Calculated properties

PBEsol run on SrCrF₅ (C2/c, No. 15), neutral F self-interstitial, 28-atom supercell finished: net spin moment of the cell = 11 μB, largest spin moment on one atom = 2.386 μB
r²SCAN+D3(BJ) run on Ga4Al4Te3Se5 (P3m1), Cl substituting for Se (site 2 of 5), 1 in 20 (remark: doubtful: the moment doesn't fit the electron count, so bands are partly filled on this k-mesh) finished: net spin moment of the cell = 0.778 μB, largest spin moment on one atom = 0.053 μB
r²SCAN+rVV10 run on MnPt8 (I4/mmm), Co substituting for Pt (next to 1 Mn and 11 Pt), 1 in 24 (remark: doubtful) finished: net spin moment of the cell = 18.02 μB
PBEsol run on ilmenite LiNbO₃, Rh-on-Nb substitution, substituted fraction x = 1/8 finished: net spin moment of the cell = 1.999 μB, largest spin moment on one atom = 0.990 μB